When the yttrium iridium oxide Y₃IrO₆ (space group #148) is calculated with r2SCAN, the net spin moment is 0.0 μB/atom.

We ran r2SCAN+rVV10 on W₂AsTe₄ (space group #164) and found that its B0 is 38 GPa.

When barium hexatitanate (space group #2) is calculated with r2SCAN, the lattice contribution to the thermal conductivity along a at 300 K (Boltzmann transport, r2SCAN functional) is 2.32 W/(m K), the κ_lat,b (300 K, BTE, r2SCAN) is 2.35 W/(m K), the κL along c at 300 K (r2SCAN-BTE) is 2.15 W/(m K), the κ-weighted median phonon MFP (r2SCAN, BTE, 300 K) is 26.5 nm, the direction-averaged phonon thermal conductivity of the isotopically pure crystal at 300 K from the Boltzmann transport equation with r2SCAN is 2.33 W/(m K) and the 4-phonon to total scattering rate ratio for heat-carrying modes (phonon BTE, r2SCAN, 300 K) is 6.0 %.

When MoNOF₇ (space group #8) is calculated with HSE06, the calculated band gap Eg is 3.2 eV.

We ran a photodiode's simulation (drift-diffusion, with HSE06's gap and AMSET on r2SCAN's bands) on the bismuth cadmium oxide BiCdO₃ (space group #146) (wavelength: 430, thickness: 400, diameter: 20, bias: 0.8, gap: HSE06, bands: semilocal) and found that its bandwidth (BW) as a photodiode is 9.38 GHz, its QE at 430 nm is 95 %, its bandwidth-efficiency product (BEP) is 8.90 GHz and its saturation photocurrent per unit area is 3361.4 A/cm².

When CsNdW2O8 (space group C2/c) is calculated with r2SCAN, the lattice thermal conductivity along the most conductive direction at 300 K (BTE, r2SCAN) is 3.38 W/(m K).

We ran G₀W₀@r2SCAN on Si₆As₈Se₃ (space group #157) (start: r²SCAN) and found that its minimum direct gap from r²SCAN-based G₀W₀ is 1.56 eV and its energy of the minimum direct gap above Eg in r²SCAN-based G₀W₀ is 0.16 eV.

When Cd₂Zn₃In₂Ga₃As₅S₅ (space group #25) is calculated with r2SCAN, the mean atomic volume is 23 Å3/atom.

We ran r2SCAN on the (010) surface of Zr6ON2 (space group Pnnm) and found that its surface energy per unit area is 2.4 J/m².

When a (111)-oriented surface of Ta-Cu compound Ta₃Cu (space group #223) is calculated with r2SCAN, the work function φ is 3.9 eV.

When the cesium indium oxide Cs₆InO₃ (space group #12) is calculated with r2SCAN+rVV10, the shear modulus μ is 2 GPa and the Young's modulus E is 5 GPa.

When the mercury cadmium zinc selenide HgCd₂ZnSe₄ (space group #111) (temperature: 300) is calculated with r2SCAN+rVV10, the κL along c at 300 K (r2SCAN-BTE) is 1.39 W/(m K).

When the tantalum gallium silicide TaGaSi (space group #63) is calculated with r2SCAN+D4, the B0 is 174 GPa.

When a (131)-oriented surface of potassium cobalt telluride KCo₂Te₂ (space group #65) is calculated with r2SCAN, the ionization potential is 4.2 eV.

When LiAlSiS₄ (space group #7) is calculated with time-dependent r2SCAN, the main EELS peak energy (TDDFT) is 18.8 eV.

When Sc3CCl3 (space group I4132) is calculated with r2SCAN, the volumetric mass density is 3.36 g/cm^3, the signed distance to the hull of all other phases (positive above) is 7 meV atom⁻¹, the cohesion energy is 5.16 eV per atom and the density of states at the Fermi level is 0.33 per eV per atom.